DFT results

We ran PBE on ordered Li2Se0.25S0.75 (space group Pm-3m) and found that its static permittivity is 8.0.

When ordered Al0.75Ga0.25P0.75As0.25 (space group Cm) is calculated with r2SCAN, the static permittivity is 10.2.

We ran PBE on ordered In0.25Ga0.75P (space group Cm) (remark: doubtful) and found that its static permittivity is 13.1.

When SnO2 (space group P3221) is calculated with PBEsol, the static permittivity is 8.5. As measured, SnO2 (P42/mnm) has a static permittivity of 13 (298 K).

We ran PBEsol on ClCuGaP (space group I2_12_12_1) (remark: doubtful) and found that its static permittivity is 21.4.

We ran PBE on LiO6SbTi2 (space group R3) and found that its static permittivity is 88.0.

When Al2AsInP2 (space group Imm2) is calculated with PBEsol (remark: doubtful), the static permittivity is 12.2.

When C2HfSi (space group P3m1) is calculated with PBEsol (remark: doubtful), the static permittivity is 19.4.

We ran PBEsol on Cl6CsRbSn (space group F-43m) and found that its static permittivity is 7.3.

When t-hafnium oxide is calculated with PBEsol, the static permittivity is 61.7. In the lab, HfO2 (phase not stated) shows a static permittivity of 25 (bulk value).

We ran PBE on silver iodate (AgIO3) (space group P6_3) and found that its static permittivity is 8.8.

When K2NbO6Sb (space group Fm-3m) is calculated with PBE, the static permittivity is 25.9.

When Ga2STe2 (space group Cc) is calculated with PBE (remark: doubtful), the static permittivity is 13.8.

When 3R-WS2 (space group R3m) is calculated with PBE+D3(BJ), the static permittivity is 11.8.

When xenotime yttrium phosphate (space group I4_1/amd) is calculated with PBE, the static permittivity is 9.5. Measurements on it find a static permittivity of 8.1 (xenotime, natural mineral).

When Cs5KCl6 (space group C2/m) is calculated with LDA, the static permittivity is 10.0.